{"formula": "Ta2Fe3Co", "sg": "R-3m", "case": "neutral O interstitial, 24-atom cell", "xc": "r²SCAN", "near-Fermi-level density of states (DOS, window half-width ≈ 0.4 eV) [states/eV per atom]": 1.005, "DOS spin polarization near EF [%]": 1.41, "cell spin magnetic moment [Bohr magnetons]": 30.24, "max. atomic spin moment ms [Bohr magnetons]": 2.528}
{"formula": "PuRu2Si2", "sg": "I4/mmm, no. 139", "xc": "r²SCAN", "near-Fermi-level density of states (DOS, window half-width ≈ 0.4 eV) [states/eV per atom]": 0.838, "DOS spin polarization near EF [%]": 36.51, "max. atomic spin moment ms [Bohr magnetons]": 5.037}
{"formula": "V3C2", "sg": "Cmcm", "xc": "HSE06", "near-Fermi-level density of states (DOS, window half-width ≈ 0.4 eV) [states/eV per atom]": 0.333}
{"formula": "TiV7", "sg": "R-3m, no. 166", "case": "point defect v_V[0] (next to 1 Ti and 13 V), 32-atom cell", "xc": "r²SCAN", "near-Fermi-level density of states (DOS, window half-width ≈ 0.4 eV) [states/eV per atom]": 1.458}
{"formula": "Y6In2NO", "sg": "Fm-3m, no. 225", "case": "point defect S_N, 14.3% S", "xc": "HISS", "near-Fermi-level density of states (DOS, window half-width ≈ 0.4 eV) [states/eV per atom]": 0.432}
{"formula": "Ca2Ni3GaSi4", "sg": "P-4m2, no. 115", "case": "point defect Sr_Ca, 1 in 8", "xc": "PBEsol", "near-Fermi-level density of states (DOS, window half-width ≈ 0.4 eV) [states/eV per atom]": 0.402}
{"formula": "LaPd9In2", "sg": "P4/mmm, no. 123", "case": "point defect V_Pd[0] (site 1 of 4), 24-atom cell", "xc": "HSE12s", "near-Fermi-level density of states (DOS, window half-width ≈ 0.4 eV) [states/eV per atom]": 0.299}
{"formula": "Ce3TiSb5", "sg": "P6_3/mcm, no. 193", "case": "point defect Cd_Sb (8-fold site), 1 in 20", "xc": "PBEsol", "near-Fermi-level density of states (DOS, window half-width ≈ 0.4 eV) [states/eV per atom]": 2.704, "DOS spin polarization near EF [%]": 47.79, "cell spin magnetic moment [Bohr magnetons]": 8.011, "max. atomic spin moment ms [Bohr magnetons]": 0.589}